Simulation summary

methylated amorphous SiO2 with 2.8 Si-CH3/nm² and 1.4 OH/nm² (model of SiOCH), pentakis(dimethylamido)tantalum adsorbed on a full inhibitor layer of acetic acid (bound by AcOH + OH* → C2H3O2* + H2O; 0.7 per nm²), surface cell area 1.45 nm² | r²SCAN+rVV10 (remark: not checked against measurements; one patch of a glass that a learned potential made; the slab may have a lower form) | molecular adsorption energy (negative if bound): -0.64 eV
p(2×2) buckled-dimer reconstruction of clean Si(100), band of the N-C stretch of CH2 bonded to C and N (mixed with the rock of CH3 bonded to C; the lower in wavenumber of 2 such; 2 modes per cell) at the reacting site after the step Hf(NEtMe)4 → Hf(NEtMe)3* + NEtMe*, 1.2 nm² surface cell | r²SCAN+rVV10 (remark: the product may have lower forms) | harmonic wavenumber (intensity-weighted mean): 856 cm-1 | harmonic wavenumber with D in place of H: 728 cm-1
low-density non-crystalline InGaZnO4 (mass density 5.24 g/cm³), Ga atom (bonded to 4 O at 1.81 to 1.85 Å), undefected host, quenched structure no. 5 | r²SCAN (remark: such values missed their lab check; a learned potential made the glass) | quadrupole coupling C_Q of ⁷¹Ga: 12.8 MHz | field-gradient asymmetry η: 0.68
gaseous AlH2(SiMe3), name: dihydrido(trimethylsilyl)aluminium | ωB97X-D3(BJ) | Hirshfeld charge on the Al atom: 0.39 e | Hirshfeld charge on each lone H on the central Al: -0.17 e | Hirshfeld charge on the trimethylsilyl ligand: -0.05 e